DFT results

crystal  space group  system  method  result
Na3HgF6  R3  at 8 GPa  r²SCAN  lattice constant a 5.635 Å; lattice constant c 13.51 Å; density 5.144 g/cm³; mean distance to the nearest neighbour 2.134 Å; shortest distance from F to its first shell of neighbours 2.129 Å; longest distance from F to its first shell of neighbours 2.275 Å
AuIrS2  R-3m  -1% uniaxial strain along [0001]  HSE06  lattice constant a 3.604 Å; lattice constant c 20.46 Å; density 9.809 g/cm³; mean distance to the nearest neighbour 2.306 Å; shortest distance from Au to its first shell of neighbours 2.287 Å; longest distance from Au to its first shell of neighbours 2.287 Å